DFT results

## N diffusion along the Σ7 (321)[-111] symmetric tilt grain boundary in fcc Rh
r2SCAN results
remark: this method missed its lab check
migration barrier of the interstitial N (along [-111]): 0.74 eV
migration barrier of the interstitial N (along [1-45]): 0.87 eV